DFT results

* HfO2/SiO2 on strained Si0.75Ge0.25(001) lattice-matched in plane to Si, O atom (bonded to 2 Si at 1.65 to 1.66 Å with an angle of 148°; 1.7 Å from the defect's centre; 0.1 Å into the Si0.75Ge0.25 from the Si0.75Ge0.25/SiO2 interface at the channel's upper face) at a Si dangling bond (backed by one Ge, one O and one Si) (charge 0; spin moment 1 μB; 0.6 Å into the Si0.75Ge0.25 from the Si0.75Ge0.25/SiO2 interface at the channel's upper face) in a stack: HSE06 ΔSCF (remark: atoms' shifts narrowly missed their lab check; one small model of the interface; the alloy is an ordered stand-in; the mean of any spin-split line; includes this model's interface dipole) O 1s core-level shift relative to the mean binding energy inside the defect-free amorphous SiO2 on the channel's upper face -1.17 eV
* low-density amorphous InGaZnO4 (5.24 g/cm³), O atom (neighbours Ga at 1.80 Å (which has 4 O), Ga at 1.94 Å (5 O), Zn at 1.99 Å (3 O); 3.05 Å from the defect) at interstitial H (charge -1; as H on metal; nearest metals Zn at 1.7 Å, Zn at 1.8 Å, Zn at 3.5 Å, Ga at 3.6 Å and In at 3.7 Å): HSE06 ΔSCF on r²SCAN geometries (remark: not checked against measurements; a learned potential made the glass; usually not the lowest form at this charge; includes a lasting rearrangement of the glass; without the cell's charged background, about 0.2 eV higher per unit of positive charge) O 1s XPS binding energy shift vs. the mean over O atoms in the defect-free film -0.29 eV
* non-crystalline HfO2 layer over a non-crystalline Al2O3 underlayer, O atom (bonded to 1 Al at 1.77 Å and 2 Hf at 2.05 to 2.57 Å; 1.6 Å from the defect's centre; 0.5 Å into the amorphous HfO2 from the interface) at an O vacancy (charge +2; 1.0 Å into the amorphous Al2O3 from the interface) in a stack: HSE06 ΔSCF (remark: atoms' shifts narrowly missed their lab check; one small model of the interface; includes a wider rearrangement of the stack) O 1s binding energy shift with respect to the same atom without the defect 0.71 eV
* HfO2/SiO2 gate stack on Si(001), O atom (bonded to 1 Si at 1.60 Å and 2 Hf at 2.09 to 2.23 Å; 0.1 Å into the amorphous HfO2 from the SiO2/HfO2 interface nearest the channel's lower face) in a stack: HSE06 ΔSCF (remark: atoms' shifts narrowly missed their lab check; one small model of the interface; includes this model's interface dipole) ΔBE(O 1s) vs. the interior mean of the a-SiO2 on the channel's top surface -0.47 eV
* (001)-oriented monoclinic HfO2 on amorphous SiO2, O atom (bonded to 1 Si at 1.66 Å and 1 Hf at 1.98 Å with an angle of 104°; 2.1 Å from the defect's centre; 0.7 Å into the amorphous SiO2 from the interface) at interstitial H (charge -1; 2.3 Å into the amorphous SiO2 from the interface) in a stack: PBEsol ΔSCF on HSE06 geometries (remark: atoms' shifts narrowly missed their lab check; one small model of the interface; includes a wider rearrangement of the stack; atoms move off their sites) O 1s binding energy shift with respect to the same atom without the defect -2.70 eV, O 1s ΔBE, initial-state part (with defect minus without, same atom) -1.84 eV, final-state contribution to the O 1s core-level shift relative to the same atom without the defect -0.86 eV
* amorphous InGaZnO_x (In/Ga/Zn molar ratio 5/1/3), O atom (neighbours Zn at 1.88 Å (which has 4 O), Zn at 1.91 Å (4 O), In at 2.07 Å (5 O); 3.73 Å from the defect) at an O vacancy (charge 0; the missing O was bonded to 3 In; nearest metals In at 2.0 Å, Zn at 2.2 Å, In at 2.4 Å, In at 2.5 Å and In at 2.9 Å): LAK ΔSCF on r²SCAN geometries (remark: not checked against measurements; a learned potential made the glass; the structure isn't a minimum in HSE06; it may ionize in a larger cell) O 1s XPS binding energy shift vs. the mean over O atoms in the defect-free film -1.03 eV
* amorphous SiO2 with a surface OH density of 4.1 nm⁻², O atom (in C4H11O2Si; bonded to C and Si) of the adsorbed product of the step O-Si(nPr)(OMe)2* + H2O → O-Si(nPr)(OH)(OMe)* + MeOH (earlier: Si(nPr)(OMe)3 binds at O-H and loses OMe as MeOH), surface coverage 0.69 nm⁻²: PBEsol ΔSCF on r²SCAN+rVV10 geometries (remark: not checked against measurements; one small patch, and a learned potential made the glass; the surface is metastable, as it has a lower form; the product may have lower forms) core-level O 1s binding-energy shift (relative to O bonded to C and Si in gaseous Si(nPr)(OMe)3) -0.09 eV
* non-crystalline Al2O3 layer over a non-crystalline In3GaZn2O8 underlayer, O atom (bonded to 3 Al at 1.77 to 2.09 Å; 0.4 Å into the amorphous Al2O3 from the interface) in a stack: PBEsol ΔSCF on HSE06 geometries (remark: atoms' shifts narrowly missed their lab check; one small model of the interface; includes this model's interface dipole) O 1s chemical shift from the average binding energy in the bulk-like region of the amorphous In3GaZn2O8 0.85 eV, initial-state contribution to the O 1s core-level shift relative to the mean line inside the amorphous In3GaZn2O8 -0.26 eV, O 1s binding-energy shift due to final-state effects (reference: average line inside the amorphous In3GaZn2O8 film) 1.11 eV